{"formula": "SrPt2AuO6", "sg": "Cmmm", "case": "spin-orbit: if heavy", "xc": "the Boltzmann equation for a metal (on r²SCAN's electron-phonon coupling, with PBEsol's spin-orbit correction)", "phonon-limited resistivity at 300 K in r2SCAN, with any correction for spin-orbit coupling [μΩ cm]": 117.54, "phonon-limited resistivity at 300 K along the best direction [μΩ cm]": 62.05, "ratio of the highest to the lowest resistivity by direction": 4.68, "mean free path of electrons at 300 K in r2SCAN, with any correction for spin-orbit coupling [nm]": 3.0, "Drude lifetime of the electrons at 300 K in r2SCAN, with any correction for spin-orbit coupling [fs]": 10.6, "resistivity at 300 K of a square wire 8 nm wide in r2SCAN, with any correction for spin-orbit coupling [μΩ cm]": 74.4}
{"formula": "Mo8BS16Br3", "sg": "P-3", "xc": "r²SCAN+rVV10", "shear modulus [GPa]": 25, "Young's modulus [GPa]": 64}